DFT results

## Rh2O3(II)-type indium sesquioxide, T = 600 K
DFT-r2SCAN results
cutoff frequency for 50% of the phonon heat transport in 100 nm grains: 78 cm⁻¹
cutoff frequency for 90% of the phonon heat transport in 100 nm grains: 197 cm⁻¹

## calcium magnesium nitride in No. 164, T = 300 K
DFT-r2SCAN results
cutoff frequency for 50% of the phonon heat transport in 100 nm grains: 166 cm⁻¹
cutoff frequency for 90% of the phonon heat transport in 100 nm grains: 376 cm⁻¹

## Y6RhO12 in R-3, at 600 K
DFT-r2SCAN results
cutoff frequency for 50% of the phonon heat transport in 100 nm grains: 71 cm⁻¹
cutoff frequency for 90% of the phonon heat transport in 100 nm grains: 267 cm⁻¹

## cristobalite-type BAsO4 in I-4, at 600 K
DFT-r2SCAN results
cutoff frequency for 50% of the phonon heat transport in 100 nm grains: 116 cm⁻¹
cutoff frequency for 90% of the phonon heat transport in 100 nm grains: 225 cm⁻¹

## Fe(PO4)F in No. 15, T = 600 K
r2SCAN+U results
cutoff frequency for 50% of the phonon heat transport in 100 nm grains: 75 cm⁻¹
cutoff frequency for 90% of the phonon heat transport in 100 nm grains: 304 cm⁻¹

## CuAsO4 in C2/m, at 300 K
r2SCAN+rVV10 results
cutoff frequency for 50% of the phonon heat transport in 100 nm grains: 154 cm⁻¹
cutoff frequency for 90% of the phonon heat transport in 100 nm grains: 334 cm⁻¹

## Ca2Zn2P3 in C2/m, at 600 K
DFT-r2SCAN results
cutoff frequency for 50% of the phonon heat transport in 100 nm grains: 63 cm⁻¹
cutoff frequency for 90% of the phonon heat transport in 100 nm grains: 174 cm⁻¹

## Ge3N4 in P31c, at 300 K
DFT-r2SCAN results
cutoff frequency for 50% of the phonon heat transport in 100 nm grains: 121 cm⁻¹
cutoff frequency for 90% of the phonon heat transport in 100 nm grains: 292 cm⁻¹